r2SCAN on HSE06 geometries gives the vacancy-chlorine pair (Vac$_{C}$–Cl$_{C}$) in 4H-SiC (#186) (4H polytype, charge +2, spin 1/2, on the quasi-cubic site of C and the quasi-cubic site of C, about C1 symmetry, nucleus: C with 4 Si at 1.87 to 2.04 Å, 3.41 Å from the atom with the most spin) (remark: in a test radical the isotropic part was over 25% off the all-electron value) an isotropic ¹³C hyperfine coupling a of 43.0 MHz and an axial ¹³C hyperfine coupling b (A∥ = a + 2b) of 4.32 MHz.